First-principles data

| Formula | Space group | Theory | Result |
|---|---|---|---|
| Ca2MgTeS2 | Immm | r²SCAN+D3(BJ) | optical absorption threshold at 10 per micron 3.544 eV; power reflection coefficient at 589 nm 19.16 %; refractive index n (λ = 589 nm) 2.557; 589 nm extinction coefficient 0.000; refractive index n (λ = 193 nm) 2.509; 193 nm extinction coefficient 1.852 |
| ZnAs₂ | #33 | DFT-PBEsol | optical absorption threshold at 10 per micron 1.572 eV; power reflection coefficient at 589 nm 43.73 %; refractive index n (λ = 589 nm) 4.360; 589 nm extinction coefficient 1.505; refractive index n (λ = 193 nm) 1.287; 193 nm extinction coefficient 2.522 |
| Al₃GaC₃ | #6 | r²SCAN0 | optical absorption threshold at 10 per micron 4.930 eV; power reflection coefficient at 589 nm 20.21 %; refractive index n (λ = 589 nm) 2.634; 589 nm extinction coefficient 0.000; refractive index n (λ = 193 nm) 3.927; 193 nm extinction coefficient 1.798 |
| RbTl₂NbSe₄ | #121 | DFT-HSE06 | optical absorption threshold at 10 per micron 3.059 eV; power reflection coefficient at 589 nm 22.07 %; refractive index n (λ = 589 nm) 2.772; 589 nm extinction coefficient 0.000; refractive index n (λ = 193 nm) 1.627; 193 nm extinction coefficient 1.845 |
| Cs₂LiAgBr₃Cl | #99 | M11 | optical absorption threshold at 10 per micron 9.313 eV; power reflection coefficient at 589 nm 4.439 %; refractive index n (λ = 589 nm) 1.534; 589 nm extinction coefficient 0.000; refractive index n (λ = 193 nm) 1.627; 193 nm extinction coefficient 0.000 |
| ordered FeSi₁.₅Ge₂.₅As₁.₅P₂.₅ | #1 | r²SCAN+rVV10 | optical absorption threshold at 10 per micron 1.888 eV; power reflection coefficient at 589 nm 46.87 %; refractive index n (λ = 589 nm) 5.197; 589 nm extinction coefficient 0.851; refractive index n (λ = 193 nm) 1.495; 193 nm extinction coefficient 3.037 |
| Ga₂Al₂BP₅ | #8 | DFT-r2SCAN | optical absorption threshold at 10 per micron 3.446 eV; power reflection coefficient at 589 nm 28.51 %; refractive index n (λ = 589 nm) 3.290; 589 nm extinction coefficient 0.043; refractive index n (λ = 193 nm) 1.702; 193 nm extinction coefficient 3.048 |
| Ba₄SnTe₃S₁₂ | #6 | HSEsol | optical absorption threshold at 10 per micron 2.469 eV |